Computed values

Cu<sub>2</sub>ZnSiTeS<sub>3</sub> in Cm
functional: Boltzmann equation in r2SCAN
relative coherence contribution to the lattice thermal conductivity at 300 K (BTE, r2SCAN): 1.70 %
ratio of maximum to minimum directional lattice thermal conductivity at 300 K from the Boltzmann transport equation with the r2SCAN functional: 1.28
lattice contribution to the thermal conductivity along the least conducting axis at 300 K, calculated by solving the BTE with the r²SCAN functional: 5.10 W/mK
mean relative phonon linewidth at 300 K (r2SCAN): 2.9 %
BTE-calculated mean phonon thermal conductivity κ<sub>ph</sub> at 300 K using the r²SCAN functional: 5.68 W/mK

Th<sub>2</sub>PbC (thorium lead carbide) in R-3m, (10-11) surface plane
functional: r²SCAN
work function Φ: 2.95 eV

Li-Ca-Bi compound LiCaBi in Pnma
functional: G₀W₀@r2SCAN
G0W0 Fermi surface complexity factor for holes: 1.0
G0W0 hole effective mass along the lightest direction: 0.11 mₑ
m<sub>h</sub>* (G0W0, heaviest direction): 0.46 mₑ
assured hole complexity factor (G0W0): 1.0
assured valence-band density of states effective mass in the G0W0 approximation: 0.20 mₑ

jervisite (NaScSi<sub>2</sub>O<sub>6</sub>)
functional: r²SCAN
theoretical density: 3.21 g cm⁻³
energy relative to competing phases: -32 meV per atom
cohesive energy per atom: 6.31 eV atom⁻¹

Dy<sub>4</sub>Ir<sub>7</sub>Ge<sub>6</sub> (dysprosium iridium germanide) in Im-3m
functional: r²SCAN
bulk resistivity at room temperature: 42.9 μΩ cm

ordered Bi<sub>2</sub>Te<sub>2.5</sub>S<sub>0.5</sub> in R-3m
functional: rev-vdW-DF2
net magnetic moment μ: 0.00 μ_B/atom

KSn<sub>4</sub>S<sub>8</sub> (potassium tin sulfide) in C2/m
functional: r2SCAN+rVV10
heat of formation: -0.64 eV atom⁻¹

Sc-Cu-Ga compound Sc<sub>3</sub>Cu<sub>2</sub>Ga in P-3m1, (11-20) surface plane
functional: r²SCAN
work function Φ: 3.75 eV

CaVO<sub>2</sub> (calcium vanadium oxide) in R-3m
functional: r2SCAN+U
calculated Kane energy at the minimum direct band gap: 0.08 eV
calculated absorption onset relative to the band gap: 0.10 eV
optical anisotropy Δn (589 nm): 0.138
n at 589 nm: 2.36

CuTaS<sub>3</sub> (copper tantalum sulfide) in Pnma
functional: phonons at Γ and the response to a field (r2SCAN+rVV10)
ε<sub>s</sub> (AMSET input): 19.9
effective polar phonon energy: 32 meV

BaLa<sub>2</sub>O<sub>2</sub> (barium lanthanum oxide) in I4/mmm
functional: Meep, on r2SCAN
extinction ratio of the wire-grid polariser at a wavelength of 365 nm: 3.8 dB
wire-grid transmittance T at λ = 365 nm: 58 %

orthorhombic palladium diselenide
functional: r²SCAN
theoretical density: 6.34 g cm⁻³
energy relative to competing phases: -41 meV per atom
cohesive energy per atom: 3.38 eV atom⁻¹
lab value: density 6.77 g/cm³ (distorted pyrite-type orthorhombic)

LuFe<sub>2</sub>ScO<sub>6</sub> (lutetium iron scandium oxide) in P3
functional: r²SCAN
net magnetic moment μ: 0.00 μ_B/atom

Cr<sub>2</sub>GeTeO<sub>8</sub> in Cmmm
functional: r2SCAN+U
net magnetic moment μ: 0.00 μ_B/atom

Sc2AgSi2 in P4/mbm
functional: r2SCAN+rVV10, for the best-conducting or the mean polarisation
remark: above a zero of ε1 at 1.10 eV that is too damped to count
lowest plasmon energy ħω_p (highest-conductivity or averaged polarization): 15.76 eV

CuSn<sub>2</sub>Sb<sub>3</sub> (copper tin antimonide) in P3m1, (0001) surface plane
functional: r2SCAN+rVV10
remark: perhaps lowered by a distortion
surface energy: 0.41 J m-2